Simulation summary

compound; functional; result
As dopant occupying Si site 2 in plane 2 of an amorphous Ti0.50Si0.50 contact to Si (1 Ti and 4 Si nearest neighbors, sample 26); r²SCAN (VASP, unrelaxed, k points: 4); "segregation energy E_seg from the bulk -0.32 eV; electron SBH shift -0.150 eV"
Ga substituting for Si in plane 3 (site 2, 4 Si neighbors) at the a-Ti0.50Si0.50/Si interface, sample 1; r²SCAN (our DFT code, unrelaxed, k points: 2); "segregation energy E_seg from the bulk -0.52 eV; electron SBH shift 0.420 eV"
interstitial P in the amorphous film of an a-Ti0.50Si0.50/Si contact (site 2, 3 Ti and 5 Si neighbors, sample 23); r²SCAN (our DFT code, on VASP's structure, k points: 4); "segregation energy E_seg from the bulk 0.74 eV; electron SBH shift 0.046 eV"
B for Si in plane 2 (site 1, with 4 Si as neighbours) at a contact of amorphous Ti0.50Si0.50 on Si, sample 14; HSE06 + spin-orbit coupling; "segregation energy E_seg from the bulk -0.85 eV; electron SBH shift 0.171 eV"
a-Ti0.50(Si,Ge)0.50/Si0.5Ge0.5 interface model 4 with Ga_Ge in plane 5 (site 3, first shell of 1 Ge and 3 Si); r²SCAN (VASP, relaxed, k points: 4); "segregation energy E_seg from the bulk -0.26 eV; electron SBH shift 0.717 eV; dopant-induced volume change ΔV -1.73 Å^3"
P substituting for Ge in the amorphous layer at the Ti0.50(Si,Ge)0.50/Si0.5Ge0.5 interface (site 6, coordinated by 7 Ti, 1 Ge and 1 Si, sample 4); HSE06 + spin-orbit coupling; "segregation energy E_seg from the bulk -1.40 eV; electron SBH shift 0.068 eV"
Sb_Si point defect in layer 1 of Si0.5Ge0.5/a-Ti0.62(Si,Ge)0.38 interface sample 3 (site 1, coordination environment: 3 Ti, 2 Ge, 1 Si); r²SCAN (VASP, relaxed, k points: 4, spin orbit: False); "segregation energy E_seg from the bulk -1.39 eV; electron SBH shift -0.029 eV; dopant-induced volume change ΔV 7.92 Å^3"
substitutional Sn on Si site 1 (1 Ge and 3 Si neighbors) in layer 3 of the a-Ti0.50(Si,Ge)0.50/Si0.5Ge0.5 interface (sample 13); r²SCAN (our DFT code, on VASP's structure); "segregation energy E_seg from the bulk 0.05 eV; electron SBH shift 0.058 eV"
As_Si point defect in layer 2 of Si0.5Ge0.5/a-Ti0.62(Si,Ge)0.38 interface sample 2 (site 3, coordination environment: 1 Ti, 2 Ge, 2 Si); r²SCAN (our DFT code, on VASP's structure, k points: 4); "segregation energy E_seg from the bulk -0.84 eV; electron SBH shift -0.100 eV"
Al substituting for Si in plane 2 (site 2, 4 Si neighbors) at the a-Ti0.33Si0.67/Si interface, sample 4; r²SCAN (VASP, relaxed, k points: 4); "segregation energy E_seg from the bulk -0.54 eV; electron SBH shift 0.360 eV; dopant-induced volume change ΔV 1.60 Å^3"
substitutional P on Si site 1 (3 Ge and 1 Si neighbors) in layer 2 of the a-Ni0.50(Si,Ge)0.50/Si0.5Ge0.5 interface (sample 4); r²SCAN (our DFT code, unrelaxed, k points: 2); "segregation energy E_seg from the bulk -0.97 eV; electron SBH shift -0.341 eV"
Sb dopant occupying Si site 4 in plane 2 of an amorphous Ti0.50Si0.50 contact to Si (1 Ti and 4 Si nearest neighbors, sample 15); r²SCAN (VASP, relaxed, k points: 4, spin orbit: False); "segregation energy E_seg from the bulk -0.58 eV; electron SBH shift -0.230 eV; dopant-induced volume change ΔV 9.26 Å^3"
wide sample 4 of the Si/amorphous Ti0.50Si0.50 junction with Si replaced by S at site 8 of the film (coordination shell of 4 Ti and 5 Si); HSE06 + spin-orbit coupling; "segregation energy E_seg from the bulk -2.65 eV; electron SBH shift 0.02 eV"
C for Si in the film (site 11, with 7 Ti and 2 Si as neighbours) at a contact of amorphous Ti0.50Si0.50 on Si, sample 7; HSE06 + spin-orbit coupling; "segregation energy E_seg from the bulk -0.37 eV; electron SBH shift 0.043 eV"
selenium dopant replacing silicon at film site 13, next to 6 Ti and 1 Si atoms, in sample 8 of an amorphous Ti0.50Si0.50 contact to silicon; r²SCAN (VASP, unrelaxed, cutoff ev: 450, datasets: semicore, k points: 2); "segregation energy E_seg from the bulk -2.44 eV; electron SBH shift -0.027 eV"
Al-doped a-Ti0.50(Si,Ge)0.50/Si0.5Ge0.5 junction (dopant in place of Ge at film site 1, adjacent to 5 Ti and 1 Ge, sample 13); r²SCAN (VASP, unrelaxed, k points: 4); "segregation energy E_seg from the bulk -0.58 eV; electron SBH shift 0.008 eV"